Computed values

baddeleyite-type HfO₂, Mg–Sc defect pair (Mg_{Hf}–Sc_{Hf}), charge 0, spin 1/2, about C1 symmetry, nucleus: O with 2 Hf at 2.01 to 2.09 Å and 1 Sc at 2.10 Å, 2.56 Å from the atom with the most spin | HSE06 | smallest-magnitude principal value of the ¹⁷O hyperfine tensor -2.20 MHz | intermediate-magnitude principal value of the ¹⁷O hyperfine tensor -2.35 MHz | ¹⁷O principal hyperfine coupling constant (largest in magnitude) -28.3 MHz | core-polarization contribution to the ¹⁷O isotropic hyperfine coupling constant 7.15 MHz